formula; case; theory; remark; result
V_N + 2H defect close to the Al₂SiO₅/GaN(0001) interface; 1.5 Å into the GaN from interface 1, the Ga face, (0001), of GaN against Al2SiO5; HSE06; "one site in one model; the defect moves or rebonds away from this site; includes a wider rearrangement of the stack; its depth differs with its charge; this method missed its lab check"; (+3/+1) charge transition level above the VBM of GaN 1.84 eV
V_N + 2H defect close to the Al₂O₃/GaN(0001) interface; 6.2 Å into the GaN from interface 2, the N face, (000-1), of GaN against Al2O3; HSE06; "one site in one model; a metastable level; the passivant doesn't stay bonded at the defect; this method missed its lab check"; (+3/+2) charge transition level above the VBM of GaN 1.73 eV
an N dangling bond (backed by two Si) with S in place of the N near the interface of Si3N4 on the polar faces of GaN; 2.7 Å into the amorphous Si3N4 from interface 1, the Ga face, (0001), of GaN against Si3N4; TASK; "one site in one model; the glass itself may hold the carrier; the same calculation in HSE06 missed its lab check"; (+2/0) charge transition level above the VBM of GaN 0.52 eV
N-vacancy defect near the interface between SiO₂ and GaN(11̄00); 6.2 Å into the GaN from interface 1, at a site bonded to 4 Ga; HSE06; "one site in one model; this method missed its lab check"; "(+3/+1) charge transition level above the VBM of GaN 0.44 eV; (+3/+1) charge transition level below the CBM of GaN 2.77 eV; trap energy ET − EV for the +3/+1 transition, with respect to the a-SiO₂ valence band 1.33 eV; E_CBM(a-SiO₂) − ε(+3/+1) 6.14 eV; (+1/0) charge transition level above the VBM of GaN 2.93 eV; (+1/0) charge transition level below the CBM of GaN 0.28 eV"
Ga vacancy decorated with H near the interface of a pseudomorphic Al₀.₂₅Ga₀.₇₅N layer on GaN(0001); 4.2 Å into the Al0.25Ga0.75N from interface 1, the Ga face, (0001), of GaN against Al0.25Ga0.75N; HISS; "one site in one model; a broken-symmetry spin state; the same calculation in HSE06 missed its lab check"; (+1/0) charge transition level above the VBM of GaN 1.19 eV